When Pd(111) on CaSnO3(001) (orthorhombic perovskite structure) is calculated with r2SCAN+rVV10 with HSE06 band edges, the Schottky barrier height for electrons is 1.22 eV.
We ran r2SCAN with hybrid band edges on the Ti0.9B0.1O1.19N0.51/4H-SiC heterojunction (remark: a learned potential made the glass; this method failed a lab check: barrier for electrons) and found that its conduction band offset (CBO, barrier for electrons) is -0.724 eV.
We ran r2SCAN+rVV10 with HSE06 band edges on the AuIn2(111)/α-In2Se3 monolayer (octahedral In down) contact (remark: this method failed a lab check: a barrier's change between two contacts, against spectra) and found that its Schottky barrier height for electrons is -0.518 eV and its Schottky barrier height for holes is 2.055 eV.
When ZrAl3 on Ga2AsP(110) is calculated with r2SCAN with HSE06 band edges (remark: this method failed its lab check), the Schottky barrier height for electrons is 1.21 eV and the Schottky barrier height for holes is 0.60 eV.
We ran r2SCAN with HSE06 band edges on PdGe on β-Ga2O3(001) (remark: this method failed its lab check) and found that its Schottky barrier height for electrons is 1.04 eV and its Schottky barrier height for holes is 3.14 eV.
We ran r2SCAN+rVV10 with HSE06 band edges on Au(001) on Pb-ended PbTiO3(100) (tetragonal perovskite structure) and found that its Schottky barrier height for electrons is 1.97 eV.
We ran r2SCAN with HSE06 band edges on TaNi2 on AlGaN2(10-10) (remark: this method failed its lab check) and found that its Schottky barrier height for electrons is 1.70 eV and its Schottky barrier height for holes is 2.48 eV.
We ran r2SCAN+rVV10 with HSE06 band edges on Fm-3m Rh(100) on P63/mmc MgMoN2(10-12) (remark: this method failed a lab check: a barrier's change between two metals on one substrate) and found that its Schottky barrier height for electrons is 1.20 eV and its Schottky barrier height for holes is 0.08 eV.
When P42/mnm TaO2(100) on Cm AlGa3N4(010) [wurtzite (11-20)] is calculated with r2SCAN+rVV10 with HSE06 band edges (remark: this method failed a lab check: a barrier's change between two metals on one substrate), the Schottky barrier height for electrons is 0.24 eV and the Schottky barrier height for holes is 3.49 eV.
When the Pb/Ge(100) interface is calculated with r2SCAN with HSE06 band edges, the Schottky barrier height for electrons is 0.67 eV and the Schottky barrier height for holes is -0.02 eV. When Pb on Ge is measured, the Schottky barrier for electrons is 0.38 eV (300 K, n-type, highest reported value).
We ran r2SCAN+rVV10 with HSE06 band edges on the Sn(100)/GaSe monolayer contact (remark: this method failed a lab check: a barrier's change between two contacts, against spectra) and found that its Schottky barrier height for electrons is 0.886 eV and its Schottky barrier height for holes is 2.102 eV.
We ran r2SCAN+rVV10 with HSE06 band edges on the hexagonal TaB2(10-12)/cubic MgSe2(100) interface (remark: this method failed a lab check: a barrier's change between two metals on one substrate) and found that its Schottky barrier height for electrons is 1.11 eV and its Schottky barrier height for holes is 1.56 eV.
When the VNi3/AlGaN2(10-10) interface is calculated with r2SCAN with HSE06 band edges (remark: this method failed its lab check), the Schottky barrier height for electrons is 1.57 eV and the Schottky barrier height for holes is 2.61 eV.
We ran r2SCAN+rVV10 with HSE06 band edges on Pm-3m LaCd(110) on P63/mmc InGaO3(11-20) (remark: this method failed a lab check: a barrier's change between two metals on one substrate) and found that its Schottky barrier height for electrons is -0.27 eV and its Schottky barrier height for holes is 3.57 eV.
When the LaPt2/O-terminated diamond(100) interface is calculated with r2SCAN with HSE06 band edges (remark: this method failed its lab check), the Schottky barrier height for electrons is 4.60 eV and the Schottky barrier height for holes is 0.69 eV.
When MgLa on Ge(111) is calculated with r2SCAN with HSE06 band edges (remark: this method failed its lab check), the Schottky barrier height for electrons is 0.53 eV and the Schottky barrier height for holes is 0.12 eV.
When the Fe2B/4H-SiC(0001) interface is calculated with r2SCAN with HSE06 band edges (remark: this method failed its lab check), the Schottky barrier height for electrons is 1.30 eV and the Schottky barrier height for holes is 1.84 eV.
When the YGe/AlN(10-10) interface is calculated with r2SCAN with HSE06 band edges (remark: this method failed its lab check), the Schottky barrier height for electrons is 2.29 eV and the Schottky barrier height for holes is 3.32 eV.
When RuAl(110) on Sr-ended SrHfO3(101) (orthorhombic perovskite structure) is calculated with r2SCAN+rVV10 with HSE06 band edges, the Schottky barrier height for electrons is 2.36 eV.
We ran r2SCAN with hybrid band edges on the Y0.8Zn0.2O1.4/GaN heterojunction (remark: a learned potential made the glass; this method failed a lab check: barrier for electrons) and found that its conduction band offset (CBO, barrier for electrons) is 1.233 eV.
When the hexagonal Pt2Ge(10-10)/monoclinic Ag2ZnSiO4(010) interface is calculated with r2SCAN+rVV10 with HSE06 band edges (remark: this method failed a lab check: a barrier's change between two metals on one substrate), the Schottky barrier height for electrons is 0.41 eV and the Schottky barrier height for holes is 1.77 eV.
When the PdSb/Si(111) interface is calculated with r2SCAN with HSE06 band edges (remark: this method failed its lab check), the Schottky barrier height for electrons is 0.54 eV and the Schottky barrier height for holes is 0.58 eV.
We ran r2SCAN with HSE06 band edges on the Mo2N/α-Ga2O3(0001) interface (remark: this method failed its lab check) and found that its Schottky barrier height for electrons is 1.27 eV and its Schottky barrier height for holes is 3.36 eV.
When Bi(0001) on HfO2(101) (tetragonal zirconia structure) is calculated with r2SCAN+rVV10 with HSE06 band edges, the Schottky barrier height for electrons is 2.34 eV.
When Cmcm VB(111) on R3m KBrO3(11-20) is calculated with r2SCAN+rVV10 with HSE06 band edges (remark: this method failed a lab check: a barrier's change between two metals on one substrate), the Schottky barrier height for electrons is 1.70 eV and the Schottky barrier height for holes is 3.08 eV.
We ran r2SCAN with HSE06 band edges on the ZrSi2/Si(100) interface, with segregated Te (remark: this method failed its lab check) and found that its Schottky barrier height for electrons is 0.30 eV and its Schottky barrier height for holes is 0.82 eV.
When W(110) on SrO-terminated SrTiO3(001) is calculated with r2SCAN+rVV10 with HSE06 band edges (remark: the interface didn't stay intact), the Schottky barrier height for electrons is -0.01 eV.
We ran r2SCAN+rVV10 with HSE06 band edges on Mo(110) on BaWO4(101) (scheelite structure) and found that its Schottky barrier height for electrons is 1.84 eV.
When the Re2P/Si(111) interface is calculated with r2SCAN with HSE06 band edges (remark: this method failed its lab check), the Schottky barrier height for electrons is 0.44 eV and the Schottky barrier height for holes is 0.68 eV.
We ran r2SCAN+rVV10 with HSE06 band edges on Bi(0001) on tetragonal zirconia-type ZrO2(001) and found that its Schottky barrier height for electrons is 1.31 eV.
We ran r2SCAN+rVV10 with HSE06 band edges on monolayer MoTe2 on Ni(110) (remark: this method failed a lab check: a barrier's change between two contacts, against spectra) and found that its Schottky barrier height for electrons is 0.71 eV and its Schottky barrier height for holes is 0.666 eV.
We ran r2SCAN with HSE06 band edges on the ErSi/diamond(100) interface (remark: this method failed its lab check; 4f levels left out) and found that its Schottky barrier height for electrons is 4.44 eV and its Schottky barrier height for holes is 0.85 eV.